| Crystal | Symmetry | Method | Valence spin splitting [meV] | Valence spin splitting coefficient α [eV Å] | Conduction spin splitting [meV] | Conduction spin splitting coefficient α [eV Å] |
|---|---|---|---|---|---|---|
| BaSrPdO3 | No. 12 | r2SCAN + SOC | 0.00 | 0.00 | 0.00 | 0.00 |
| Rb2Tl2SnCl6 | C2/m | r2SCAN + SOC | 0.00 | 0.00 | 0.00 | 0.00 |